Calculated properties

With DFT (LDA), we obtain for Ga-site Si (SiGa) in NiGaSn in F$\bar{4}$3m, no. 216 (site fraction 1/8) an average DOS within approximately ±0.4 eV of the Fermi level of 0.363 states/eV per atom.
Calculations on Mg2Pd8Zn in Cmmm with OFR2 yield an average DOS within approximately ±0.4 eV of the Fermi level of 0.742 states/eV per atom.
Calculations on CrB-type ScSi with rMS-RPBEl yield an average DOS within approximately ±0.4 eV of the Fermi level of 0.494 states/eV per atom.
With AM05, we obtain for hP12-WB$_2$ an average DOS within approximately ±0.4 eV of the Fermi level of 0.264 states/eV per atom.
With DFT-r2SCAN, we obtain for Pt-site Pd (PdPt) (site 3 of 3) in Co$_3$Pt$_5$ in P4/mmm, no. 123 (5% Pd-doped) an average DOS within approximately ±0.4 eV of the Fermi level of 0.782 states/eV per atom, a spin polarization ratio near the Fermi energy of -50.85 %, a total spin magnetic moment of the cell of 31.53 μB and a maximum site-projected spin moment of 2.232 μB.
Calculations on TiSi$_3$TaC$_5$ in P3m1, no. 156 with HLE17 yield an average DOS within approximately ±0.4 eV of the Fermi level of 0.208 states/eV per atom.
With DFT-PBEsol, we obtain for a neutral N monovacancy (VN) (6-fold site) in LiSr$_2$Fe$_2$N$_3$ in C2/c, no. 15 (supercell of 32 atoms) an average DOS within approximately ±0.4 eV of the Fermi level of 0.463 states/eV per atom, a spin polarization ratio near the Fermi energy of 3.31 %, a total spin magnetic moment of the cell of 0.508 μB and a maximum site-projected spin moment of 1.656 μB.
Calculations on TiNi$_9$Zn$_2$ in P4/mmm, no. 123 with vdW-DF2 yield an average DOS within approximately ±0.4 eV of the Fermi level of 1.041 states/eV per atom, a spin polarization ratio near the Fermi energy of -23.63 % and a maximum site-projected spin moment of 0.377 μB.
Calculations on As-site P (PAs) (site 1 of 2) in In$_5$N$_2$As$_3$ in Imm2, no. 44 (site fraction 1/9) with DFT-r2SCAN yield an average DOS within approximately ±0.4 eV of the Fermi level of 0.037 states/eV per atom.
With DFT-r2SCAN, we obtain for TaNb$_7$C$_4$ in Cm, no. 8 (two solute atoms near each other) an average DOS within approximately ±0.4 eV of the Fermi level of 0.349 states/eV per atom.
Calculations on Zr$_6$NO$_2$ in Pnnm, no. 58 with HISS yield an average DOS within approximately ±0.4 eV of the Fermi level of 0.344 states/eV per atom.
Calculations on a neutral Ba vacancy (site 1 of 2) in Ba3NiSb2O9 in P-3m1 (30-atom cell) with DFT-PBEsol (remark: doubtful: the moment doesn't fit the electron count, so bands are partly filled on this k-mesh) yield an average DOS within approximately ±0.4 eV of the Fermi level of 0.415 states/eV per atom, a spin polarization ratio near the Fermi energy of -16.68 %, a total spin magnetic moment of the cell of 1.886 μB and a maximum site-projected spin moment of 0.821 μB.
With HISS, we obtain for a neutral Al monovacancy (VAl) in Y$_3$Cu$_2$Al in P4/mmm, no. 123 (supercell of 24 atoms) an average DOS within approximately ±0.4 eV of the Fermi level of 0.548 states/eV per atom.
With r²SCAN+SOC, we obtain for YAuBi$_2$ in C2/m, no. 12 an average DOS within approximately ±0.4 eV of the Fermi level of 0.353 states/eV per atom.
With rev-vdW-DF2, we obtain for a neutral Pd monovacancy (VPd) in Pd$_2$AuBi$_4$ in R$\bar{3}$m, no. 166 (supercell of 28 atoms) an average DOS within approximately ±0.4 eV of the Fermi level of 0.444 states/eV per atom.
Calculations on Ca5Pd4Au in P4/mmm with DFT-PBEsol yield an average DOS within approximately ±0.4 eV of the Fermi level of 0.373 states/eV per atom.
Calculations on Ti$_2$Rh$_6$B in Fm$\bar{3}$m, no. 225 with DFT-PBEsol yield an average DOS within approximately ±0.4 eV of the Fermi level of 0.532 states/eV per atom.
Calculations on Cl substituting for S (site 2 of 2) in Sc6Se2S3 in C2/m (1 in 9) with DFT (LDA) yield an average DOS within approximately ±0.4 eV of the Fermi level of 0.600 states/eV per atom.
Calculations on Ge-site Al (AlGe) in Ca$_3$PdIn$_3$Ge$_2$ in P31m, no. 157 (site fraction 1/6) with DFT-HSE06 yield an average DOS within approximately ±0.4 eV of the Fermi level of 0.315 states/eV per atom.
Calculations on Pd-site W (WPd) (site 2 of 2) in TiAl3-type Pd$_3$In in I4/mmm, no. 139 (site fraction 1/24) with DFT-r2SCAN yield an average DOS within approximately ±0.4 eV of the Fermi level of 0.488 states/eV per atom.
Calculations on Hf substituting for La (site 3 of 5) in La12In3Ga in P4/mmm (1 in 24) with DFT-r2SCAN yield an average DOS within approximately ±0.4 eV of the Fermi level of 1.106 states/eV per atom.
Calculations on a neutral Ni monovacancy (VNi) (12-fold site) in Ni$_6$In$_2$C in P4/mmm, no. 123 (supercell of 36 atoms) with DFT (LDA) yield an average DOS within approximately ±0.4 eV of the Fermi level of 0.629 states/eV per atom.
Calculations on WInO$_4$ in P2$_1$/c, no. 14 with SOGGA yield an average DOS within approximately ±0.4 eV of the Fermi level of 0.393 states/eV per atom.
With HSE03, we obtain for Mn$_6$Al$_{11}$Tl in Amm2, no. 38 (middle pair) (remark: not the ground state) an average DOS within approximately ±0.4 eV of the Fermi level of 0.430 states/eV per atom, a spin polarization ratio near the Fermi energy of -25.72 %, a total spin magnetic moment of the cell of 38.11 μB and a maximum site-projected spin moment of 3.720 μB.
Calculations on Cd$_2$Pt$_2$SiGe in Pmc2$_1$, no. 26 with WC yield an average DOS within approximately ±0.4 eV of the Fermi level of 0.330 states/eV per atom.
Calculations on neutral H in an interstitial position (H$_\text{i}$) in BaAu$_4$In$_6$ in P$\bar{6}$m2, no. 187 (supercell of 33 atoms) with r²SCAN+D3(BJ)-ATM+SOC yield an average DOS within approximately ±0.4 eV of the Fermi level of 0.339 states/eV per atom.
With DFT-r2SCAN, we obtain for neutral C in an interstitial position (C$_\text{i}$) in Au$_9$Ag$_2$Sn in P4/mmm, no. 123 (supercell of 24 atoms) an average DOS within approximately ±0.4 eV of the Fermi level of 0.302 states/eV per atom.
Calculations on a neutral vanadium monovacancy (v$_\text{V}$) (next to 2 Ru and 6 V) in V$_7$Ru in Im$\bar{3}$m, no. 229 (supercell of 32 atoms) with DFT-HSE06 yield an average DOS within approximately ±0.4 eV of the Fermi level of 0.914 states/eV per atom.
With vdW-DF3-opt1, we obtain for LaScHfPt$_2$ in I$\bar{4}$m2, no. 119 an average DOS within approximately ±0.4 eV of the Fermi level of 0.823 states/eV per atom.
With DFT (LDA), we obtain for Cr-site In (In$_\text{Cr}$) in V$_2$CrS$_6$ in P$\bar{1}$, no. 2 (site fraction 1/4) an average DOS within approximately ±0.4 eV of the Fermi level of 0.533 states/eV per atom, a spin polarization ratio near the Fermi energy of 4.39 %, a total spin magnetic moment of the cell of 6.097 μB and a maximum site-projected spin moment of 2.334 μB.
Calculations on fcc Ir in Fm$\bar{3}$m, no. 225 with DFT-PBEsol yield an average DOS within approximately ±0.4 eV of the Fermi level of 0.926 states/eV per atom.
Calculations on AgCu$_7$ in Cmmm, no. 65 with DFT-PBEsol yield an average DOS within approximately ±0.4 eV of the Fermi level of 0.295 states/eV per atom.